Calculated properties

| formula | symmetry | system | functional | binding energy of the lowest Q = 0 exciton [eV] | energy of the first bright exciton [eV] | refractive index at 589 nm including excitonic effects |
|---|---|---|---|---|---|---|
| 3R-CuCNS | - | uniaxial ε_[11-20] = +1.6%, ε_⊥ = 0 | HSE06+BSE | 0.425 | 3.227 | 2.315 |
| Nb4CdCaO12 | C2/m, #12 | - | HSE06+BSE | 0.547 | 4.364 | 2.316 |